Simulation summary

compound & symmetry & functional & mean atomic volume [Å³ per atom] \\
\hline
211 MAX phase Ti$_{2}$AlC & - & SevenNet-l3i5 (machine-learned potential) & 14.0 \\
Cd5Hg3S7Te & Cm & Stillinger-Weber (force field) & 25.9 \\